We ran scalar-relativistic ωB97M-V on an isolated neutral Co–Te atom pair (lowest electronic state found, relative to the separated-atom limit) (remark: not checked against measurements) and found that its interaction potential at an internuclear distance of 1.3 Å is 40.67 eV, its interaction potential at an internuclear distance of 1.4 Å is 25.79 eV, its interaction potential at an internuclear distance of 1.5 Å is 15.52 eV, its interaction potential at an internuclear distance of 1.6 Å is 8.825 eV, its interaction potential at an internuclear distance of 1.8 Å is 1.644 eV and its interaction potential at an internuclear distance of 2 Å is -1.186 eV.

We ran HSE06 hybrid DFT on an O vacancy near the interface of amorphous SiO2 on amorphous InGaZnO4 (5.6 Å into the amorphous SiO2 from interface 1, at a site bonded to 2 Si) (remark: one site in one model; one charge is only metastable; not converged with the cell's size; this method missed its lab check) and found that its Fermi level above the amorphous InGaZnO<sub>4</sub> VBM at which charge states +2 and +1 have equal formation energy is 3.46 eV, its (+2/+1) charge transition level below the CBM of amorphous InGaZnO<sub>4</sub> is -0.83 eV, its Fermi level above the amorphous SiO<sub>2</sub> VBM at which charge states +2 and +1 have equal formation energy is 4.21 eV, its (+2/+1) charge transition level below the CBM of amorphous SiO<sub>2</sub> is 3.26 eV, its Fermi level above the amorphous InGaZnO<sub>4</sub> VBM at which charge states +1 and 0 have equal formation energy is 3.64 eV and its (+1/0) charge transition level below the CBM of amorphous InGaZnO<sub>4</sub> is -1.02 eV.

We ran r2SCAN meta-GGA on a Ga atom (bonded to 4 O; 3.38 Å from the defect) at interstitial H (charge +1; as a hydroxyl; nearest metals In at 2.5 Å, In at 2.7 Å, In at 2.7 Å, In at 2.9 Å and Ga at 2.9 Å) in amorphous In-Ga-Zn-O (In:Ga:Zn = 3:2:1) (remark: not checked against measurements; a learned potential made the glass; without the cell's charged background, about 0.2 eV higher per unit of positive charge; with the core hole its sign may differ) and found that its initial-state chemical shift of the Ga 1s binding energy from its mean in the defect-free film is 0.09 eV and its initial-state gallium 1s core-electron binding energy minus that of the same atom without the defect is 0.04 eV.

When F at the coincidence interface of Rh(111) with Ta-terminated WC-type TaN(0001) (one solute atom per 1.00 nm², matched at 16:13 surface cells, rotated by 13.9°, TaN strained by 1.5% and 1.5%) is calculated with r2SCAN meta-GGA (remark: not checked against measurements; an idealized interface, with no sites tried inside the TaN; the host has moments that may be an artifact; the conductor would break within itself first), the ΔE<sub>seg</sub> (free surface) for a solute moving from a bulk Rh substitutional site onto the TaN fracture surface, negative if bound is -6.16 eV.

When a Si interstitial (Si<sub>i</sub>) in Ge (charge state +2, free-carrier scattering neglected, defect concentration 1 × 10²⁰ cm⁻³, T = 300 K, RTA) is calculated with HSE06 (partly with r2SCAN force constants) + T-matrix and Boltzmann transport (remark: the same calculation in r2SCAN missed its lab check on dopants that give free carriers; from a small supercell, whose images affect the defect strongly), the phonon frequency at 50% thermal conductivity accumulation is 1.1 THz and the MFP at the 50% point of the phonon thermal conductivity accumulation function is 1100 nm.

We ran r2SCAN meta-GGA on nitrogen incorporated in place of oxygen in an amorphous In-Zn-O network (In-to-Zn ratio of 1 to 5) (at the oxygen position bound to zinc at 2.02, 2.04 and 2.05 Å and to indium at 2.30 Å before defect formation) (remark: a learned potential made the glass; not checked against measurements, and a related check on crystals missed; a single hole may be bound too weakly; one site in one model) and found that its (+/0) level's depth below the conduction band minimum is 0.35 eV, its (0/-) level's depth below the conduction band minimum is 0.37 eV, its (+/0) level relative to the valence band maximum is 0.52 eV and its (0/-) level relative to the valence band maximum is 0.50 eV.

We ran HSE06 hybrid DFT on Cd incorporated on the Si sublattice (Cd<sub>Si</sub>) in 3C-SiC (space group F-43m) (charge state -2) (remark: from a small supercell, whose images affect the defect strongly) and found that its on-site IFC of Cd (isotropic) is 16.3 eV/Å².

When a Zr atom (in C8H24N4Zr; bonded to 4 N, and to Cl of the surface) of reacted Zr(NMe2)4 (split into C6H18ClN3Zr (with Cl from the slab, with no bond to the surface) and C2H6N (on Si)) on dimerized Si(100) (2×1) with a monolayer of Cl, one on each dimer atom (adsorbate coverage of 0.85 per nm²) is calculated with r2SCAN on r2SCAN+rVV10 geometries (remark: other products may be lower), the Bader atomic charge q(Zr) in the electronic ground state is 2.32 e, the Bader charge of Zr with the core hole (hole charge included) is 2.23 e and the core-hole-induced increase in the adsorbate's Bader electron count (overestimates CT) is 0.23.

When the reaction Ge2H6(g) → Ge2H5* + H* (dissociative adsorption; Ge2H5 goes to the Ge atom and H to the Si atom) at the two atoms of one dimer (bare Si and bare Ge) on H/Si(001)-(2×1), H-covered everywhere but the reaction site (slab model with a 2.36 nm² lateral cell) is calculated with transition-state theory on HSE06-D3(BJ)//r2SCAN+rVV10 (remark: r2SCAN+rVV10 missed its lab check on barriers), the log10 of the rate constant in s⁻¹ from the adsorbed state at 800 °C is 11.0 and the log10 of the rate constant in s⁻¹ from the adsorbed state at 1000 °C is 11.2.

We ran HSE06 hybrid DFT on a Ta interstitial (Ta<sub>i</sub>) in baddeleyite-type HfO<sub>2</sub> (charge -2, spin 1/2, about C1 symmetry, nucleus: Ta with 5 O at 2.12 to 2.22 Å and 3 Hf at 2.56 to 2.84 Å, part of the defect and with the most spin) (remark: this charge is never the stable one) and found that its net unpaired spin inside the atomic Voronoi polyhedron is 0.505 electrons, its site-projected net spin of s character (PAW sphere) is 0.128 electrons, its site-projected net spin of p character (PAW sphere) is 0.003 electrons, its d-projected spin magnetization within the atom's PAW sphere is 0.425 electrons and its atomic f spin population ρ<sub>f</sub> (PAW sphere) is 0.001 electrons.

When the third transition state in the aqueous cleavage of the Ge-H bond of GeF3-H by HF2⁻ (3 further explicit waters, etchant at 1 mol/L, associative path; at this point: Ge-H breaks and H transfer) is calculated with B3LYP-D4/C-PCM, the internuclear distance of the scissile Ge–H bond to the leaving group is 1.857 Å and the imaginary-mode frequency ν<sub>i</sub> (magnitude) is 426 cm⁻¹.

When CH4 adsorbed on bare Pd(111) (coverage 0.95 per nm², intact) is calculated with r2SCAN+rVV10, the adsorption-induced deformation energy of the surface is 0.00 eV, the ΔE<sub>def</sub> of the adsorbate is 0.00 eV, the ΔE<sub>int</sub> of the deformed adsorbate and slab is -0.25 eV, the dispersion component of the adsorption energy from the nonlocal correlation functional is -0.14 eV, the ΔZPE of adsorption is 0.00 eV and the harmonic wavenumber of the highest-frequency adsorbate mode is 3129 cm⁻¹.

When SiH<sub>3</sub>F adsorbed at the (011) face of IrSi with Si termination (axis convention b < a < c) is calculated with rev-vdW-DF2 (remark: this method missed its lab check on binding energies; some starts fell apart, so it may be short-lived), the harmonic-oscillator adsorption free energy at 10 Pa, 200 °C is 0.77 eV, the harmonic-oscillator adsorption free energy at 10 Pa, 300 °C is 0.98 eV and the harmonic-oscillator adsorption free energy at 10 Pa, 400 °C is 1.18 eV.

When Si:Tl (Fd-3m, [Tl] = 7.7×10²⁰ cm⁻³, 1.56% of Si sites) (without spin-orbit coupling, periodic arrangement of neutral dopant atoms, undoped bulk r2SCAN cell dimensions) is calculated with HSE06 on r2SCAN geometries (remark: not checked against measurements), the energy shift of the top of the valence band on doping, with the cores of the host atoms lined up is 0.268 eV, the band-unfolding weight of the VBM state is 78 %, the fraction of the valence band edge state on thallium is 10 %, the E<sub>C</sub>(doped) − E<sub>C</sub>(undoped) with the host cores aligned is 0.046 eV, the unfolded spectral weight of the conduction band minimum is 98 % and the Tl character of the CBM is 1.8 %.

When dissociative electron capture by gaseous CuH<sub>2</sub> to give CuH⁻ and atomic hydrogen is calculated with CCSD(T)//ωB97X-D3(BJ) (remark: not checked against measurements), the thermodynamic threshold energy at 0 K is 0.81 eV.

We ran PBE0-D3(BJ)//ωB97X-D3(BJ) on gaseous TeH(SMe) (name: hydrido(methanethiolato)tellurium) (remark: not checked against measurements) and found that its vertical ionization energy is 8.58 eV, its adiabatic IP is 7.97 eV, its adiabatic electron affinity (AEA) is 0.87 eV and its vertical detachment energy (VDE) of the anion is 1.77 eV.

When a freestanding 1.11-nm-thick (111)-oriented thin film of cubic Ir (space group Fm-3m) (conduction along [1-21] at 300 K, 5 atomic planes thick) is calculated with RPBE on rescaled r2SCAN geometries (remark: not checked against measurements), the Sharvin conductance per width G<sub>Sh</sub>/W at a Fermi-level offset of -0.2 eV is 25.7 G₀/nm, the Sharvin conductance per width G<sub>Sh</sub>/W at a Fermi-level offset of -0.1 eV is 26.5 G₀/nm, the Sharvin conductance per width G<sub>Sh</sub>/W at a Fermi-level offset of +0.1 eV is 24.8 G₀/nm and the Sharvin conductance per width G<sub>Sh</sub>/W at a Fermi-level offset of +0.2 eV is 22.8 G₀/nm.

When layered hexagonal (held flat) Al0.67Sc0.33N with Ge on 12.5% of the cation sites and compensating vacancies on 4.17% of the cation sites (stress-free, one quasi-random Al24Sc16Ge6N48 cell) is calculated with r2SCAN+rVV10 (remark: not checked against measurements), the total energy relative to the wurtzite structure is 111.3 meV per formula unit.

When the reaction 4 MoOCl3(g) + 4 CO(g) → Mo(s) + 3 MoCl4(g) + 4 CO2(g) is calculated with RPBE//rev-vdW-DF2 (remark: this method missed its lab check, putting depositions too far uphill), the ΔE<sub>el</sub> for the reaction is -2.30 eV, the thermodynamic driving force as ΔG of reaction at 200 °C, each gas at 1 bar is -0.55 eV, the thermodynamic driving force as ΔG of reaction at 300 °C, each gas at 1 bar is -0.24 eV and the thermodynamic driving force as ΔG of reaction at 400 °C, each gas at 1 bar is 0.06 eV.

When (Zn, Si) co-doped layered hexagonal Al<sub>0.75</sub>Sc<sub>0.25</sub>N with 2.08% Zn and 2.08% Si on the cation sites, layers held flat (relaxed lattice parameters and positions (zero stress), one Al<sub>34</sub>Sc<sub>12</sub>SiZnN<sub>48</sub> SQS, no configurational averaging) is calculated with DFT-LDA (remark: the same calculation in HSE06 missed its lab check), the computed band gap (counting any defect levels) is 1.84 eV.

We ran RPBE//rev-vdW-DF2 on the reaction cyclo[C(CH(CH2)2)CHCC(CH3)(O)CHCH]* + O* → cyclo[C(CH(CH2)2)CCHC(CH3)(O)CCH]* + OH* on Ru(10-15) and found that its energy barrier measured from the isolated adsorbed reactants is 1.48 eV.

When the (40-45) twin boundary in WC-type TaN is calculated with r2SCAN meta-GGA (remark: a lower structure may exist), the smallest distance between two N atoms is 2.60 Å, the min. N-Ta interatomic distance, d<sub>min</sub> is 2.03 Å and the smallest distance between two Ta atoms is 2.70 Å.

When an O atom (bonded to 2 In and 1 Ga; 2.82 Å from the defect) at an O vacancy (charge 0; the missing O was bonded to 1 In and 2 Ga; nearest metals Ga at 1.4 Å, In at 1.9 Å, Ga at 2.0 Å, In at 3.5 Å and In at 3.6 Å) in amorphous In-Ga-Zn-O (In:Ga:Zn = 4:1:1) is calculated with r2SCAN meta-GGA (remark: such values missed their lab check; a learned potential made the glass), the NQCC C_Q for ¹⁷O is 3.82 MHz and the quadrupole asymmetry parameter η is 0.81.

We ran HISS on an O dangling bond (backed by one Al) near the interface of amorphous Al2O3 on monolayer WSe2 (1.0 Å into the amorphous Al2O3 from interface 2, Fermi level at the VBM of monolayer WSe2, against H2 molecules) (remark: one site in one model; not converged with the cell's size; not checked against measurements) and found that its defect formation energy from the H-passivated site, charge state +1 is 3.03 eV.

When the reaction CH2C(CH)OH* → CH2C(CH)O* + H* on Ni(111) is calculated with rev-vdW-DF2 (remark: this method missed its lab check), the activation energy (E<sub>a</sub>) relative to the adsorbed reactant state is 0.96 eV.

When Ti incorporated on the Zn sublattice (Ti<sub>Zn</sub>) in ZnO is calculated with r2SCAN meta-GGA, the Bader charge of the Ti atom in charge state +2 is 2.24 e.

We ran LAK on r2SCAN geometries on an O atom (bonded to 3 In at 2.07 to 2.17 Å) in amorphous In-Ga oxide (In:Ga = 3:1) (defect-free, quenched sample 4) (remark: such values missed their lab check; a learned potential made the glass) and found that its NQCC C_Q for ¹⁷O is 4.61 MHz.

When dissociative electron capture by gaseous POF<sub>2</sub> to give PF<sub>2</sub>⁻ and atomic oxygen is calculated with r2SCAN-D4//ωB97X-D3(BJ) (remark: not checked against measurements), the thermodynamic threshold energy at 0 K is 4.74 eV.

When interstitial Cr in ZnTe (space group F-43m) is calculated with DD-RSH-CAM (remark: a lower state may be missing; the guest may have taken a host atom's site; this method missed its lab check), the lowest stable net charge is 0.00 e.

We ran LAK on r2SCAN geometries on an H atom (of a hydroxyl; nearest O at 0.971 and 2.28 Å; its O has In at 2.17 Å (which has 5 O), In at 2.19 Å (5 O), In at 2.61 Å (6 O)) at an O vacancy holding two H (charge +2; as one H on metal and a hydroxyl; the missing O was bonded to 4 In; nearest metals In at 1.9 Å, In at 2.2 Å, In at 2.3 Å, In at 2.5 Å and In at 3.7 Å) in amorphous In2O3 (remark: such values missed their lab check, which had only other elements; a learned potential made the glass) and found that its C_Q(²H) is 0.289 MHz and its quadrupole asymmetry parameter η is 0.06.

When a vacant O site (Va<sub>O</sub>) in rutile SnO<sub>2</sub> (space group P4<sub>2</sub>/mnm) (lowest formation energy configuration for each q) is calculated with DD-r2SCAN (remark: not checked against measurements), the relaxation volume of the defect with charge +2, electron chemical potential at the VBM is 1.1 Å^3, the ΔV<sub>rel</sub> (q = +2, E<sub>F</sub> = E<sub>C</sub>) is 18.4 Å^3, the strain derivative of the defect formation energy, dE_f/dε, for biaxial tension in the (001) plane, q = +2, E<sub>F</sub> at the VBM is 37 meV/% and the linear coefficient of E<sub>f</sub>(ε) for uniaxial stress in the [100] direction, ε > 0 in tension, charge state +2, ε<sub>F</sub> at the VBM is 7 meV/%.

When the aqueous conversion of [Co(C3H5O3)(H2O)5]⁺ (octahedral, quartet, ligand bound by 1 carboxyl O, protonated at alcohol O) to [Co(C3H5O3)(H2O)4]⁺ (octahedral, quartet, ligand bound by 1 alcohol OH and 1 carboxyl O, protonated at coordinated alcohol O) (balanced by liquid water; ligand, in any protonation state: L-lactate) is calculated with PBE0-D3(BJ)/SMD//B3LYP-D4 with no outer waters (remark: not checked against measurements), the standard Gibbs energy change at 25 °C is -1.5 kJ mol⁻¹.